Computed values

compound  space group  system  functional  remark  result
La$_3$ScO$_6$  P3m1  -  MACE-MPA-0 (machine-learned potential)  -  mean atomic volume 15.3 Å^3/atom
WTiO$_4$  C2/m  (001) biaxial strain, ε$_∥$ = -1.5%, ε$_⊥$ = 0  DFT (PBE)  -  average nearest-neighbor distance 1.944 Å; shortest center-to-vertex distance in the Ti coordination polyhedron 1.908 Å; longest Ti–X distance (X = first-shell neighbor) 1.977 Å
ordered YSc$_{0.5}$Al$_{0.5}$N$_2$  Cm  -  r2SCAN meta-GGA  -  directionally averaged hole effective mass (harmonic mean) 0.648 m_e
ZrSnPtSe$_6$  R3  -  PW91  doubtful: it includes the strain energy of another functional's geometry  E$_{form}$ -0.63 eV per atom